First-principles data

YAg(SO4)2 (space group P21/m) by r2SCAN => highest polar longitudinal optical phonon frequency 1280 cm-1
CoGeOS (space group P2₁/m) by HSE06 => optical permittivity ε_opt 6.83, refractive index 2.61, Δn 0.934, normal-incidence reflectance below the band gap 0.199, electronic polarizability volume 10.8 Å³ per formula unit
ZrRhP (space group Pnma), electrons by r²SCAN + SOC (remark: The undoped crystal's own electrons and holes change the coefficient by 10 μV/K or more up to 10²⁰ per cm³ at 300 K, up to 10²⁰ at 600 K and up to 10²¹ at 900 K, and the second set's often at heavier doping and lower temperature too. Those values, of which some even have their sign reversed, hang on the overlap, and on giving electrons and holes the same relaxation time. r2SCAN can close a real gap. HSE06 gives these bands no gap) => thermoelectric power at 900 K and a carrier density of 1e+18 cm⁻³ -11 μV/K, thermoelectric power at 900 K and a carrier density of 1e+19 cm⁻³ -12 μV/K, thermoelectric power at 900 K and a carrier density of 1e+20 cm⁻³ -20 μV/K, thermoelectric power at 900 K and a carrier density of 1e+21 cm⁻³ -54 μV/K
Ba₅Si₂N₆ (space group P2₁2₁2₁) by r2SCAN => frequency of the strongest IR mode 752 cm-1, absolute infrared intensity of the most intense band 1681 km/mol, sum of infrared (IR) band intensities 14754 km/mol, highest polar longitudinal optical phonon frequency 820 cm-1
paracelsian (Al₂BaSi₂O₈), at 600 K by r2SCAN => wavenumber below which vibrational modes carry 50% of the heat current 48 cm-1, wavenumber below which vibrational modes carry 90% of the heat current 366 cm-1
FeAlF5 (space group Immm) by r²SCAN+U and HSE06 => highest polar longitudinal optical phonon frequency 787 cm-1
Li6O(PO4)Br (space group F-43m), holes by r²SCAN + SOC (remark: The holes are so heavy that they may hop rather than move in bands, which the calculation assumes) => maximum power factor divided by relaxation time at room temperature 4.0 ×10¹⁰ W/(m K² s), maximum power factor divided by relaxation time at 600 K 3.9 ×10¹⁰ W/(m K² s), maximum power factor divided by relaxation time at 900 K 4.1 ×10¹⁰ W/(m K² s)
BaPdRuO6 (space group P312) by r2SCAN (remark: has imaginary modes; without LO-TO splitting) => ω_max(Γ) 677 cm-1
CdHgSeS (space group R3m), conduction electrons by r²SCAN + SOC (remark: The undoped crystal's own electrons and holes change the coefficient by 10 μV/K or more up to 10¹⁸ per cm³ at 600 K and up to 10¹⁹ at 900 K, and the second set's often at heavier doping and lower temperature too. Those values hang on the gap, and on giving electrons and holes the same relaxation time. r2SCAN usually makes a gap too narrow. HSE06 gives these bands a gap of 0.58 eV) => thermoelectric power at 600 K and a carrier density of 1e+18 cm⁻³ -133 μV/K, thermoelectric power at 600 K and a carrier density of 1e+19 cm⁻³ -88 μV/K
SrCuRuO₅ (strontium copper ruthenium oxide) (space group C2/c) by r2SCAN (remark: has imaginary modes; may be too low, without LO-TO splitting) => phonon cutoff frequency 696 cm-1
BaMoF5 (space group C2/c) by r²SCAN+U => heat of formation -3.38 eV per atom
Y₂MgIrO₆ (yttrium magnesium iridium oxide) (space group P2₁/c) by r2SCAN => single-axis rms displacement u_rms (Y, 298 K) 0.070 angstrom, single-axis rms displacement u_rms (Mg, 298 K) 0.069 angstrom, single-axis rms displacement u_rms (Ir, 298 K) 0.052 angstrom, single-axis rms displacement u_rms (O, 298 K) 0.079 angstrom